First-principles data

iron gold gallium telluride (Fe2AuGaTe4) in No. 121, (213) face by r2SCAN+rVV10 → surface energy 0.44 J/m2
beta-VTeO4 in No. 14 by r2SCAN+DMFT on the frontier bands at 600 K, paramagnetic → gap of the paramagnet by DMFT on the frontier bands 3.28 eV, lasting local moment by DMFT on the frontier bands 1 μB
lanthanum aluminum germanide (La3Al2Ge2) in No. 71 by DFT (r2SCAN) → volume 26.2 Å³/atom
NaBr in P63/mmc by DFT (r2SCAN) → density 2.66 g/cm³, energy above competing phases 56 meV/atom, cohesive energy 2.95 eV/atom; vs experiment: NaBr (Fm-3m): cohesive energy = 2.95 eV per atom; NaBr (rock salt, Fm-3m): density = 3.203 g/cm³ (298 K, X-ray density)
calcium rhodium oxide (CaRh2O4) in No. 62 by r2SCAN+rVV10 → bulk modulus 210 GPa
Re-Co-Be compound ReCoBe in No. 74, (211) face by DFT (r2SCAN) → work function 4.49 eV
TeBr in C2/m, (20-1) surface by r2SCAN+rVV10 → surface energy 0.15 J/m2
Li2BeGeS4 in No. 121 by AFQMC on cohesion (with the RPA's size correction) → cohesive energy by AFQMC 3.953 eV per atom, share of the cohesive energy that comes from correlation 34 %
Fe3H9S2O15 in P1 by r2SCAN+U+rVV10 → bulk modulus 61 GPa
CaLa2Ag4Zn2Al5 in Immm by DFT (r2SCAN) → bulk modulus 74 GPa
Fe-Pt compound FePt5 in No. 65 by r2SCAN+rVV10 → density 19.38 g/cm³, energy above competing phases -2 meV/atom, cohesive energy 6.14 eV/atom, states at Fermi level 0.72 per eV per atom
CdAs2O6 in No. 162 by DFT (r2SCAN) → bulk modulus 152 GPa
SrTeO4 in No. 60 by DFT (r2SCAN) → density 5.02 g/cm³, energy above competing phases -112 meV/atom, cohesive energy 4.53 eV/atom
As2S5 in No. 2 by DFT (r2SCAN) → volume 30.8 Å³/atom
Tb2NiMnO6 in P21/c by r2SCAN+U (remark: 4f moments left out) → net magnetic moment 0.50 μB/atom
rock-salt LaSe in Fm-3m by DFT (r2SCAN) → formation energy -2.24 eV/atom; vs experiment: formation enthalpy = -398.5 kJ/mol, or -2.0651 eV/atom (298 K)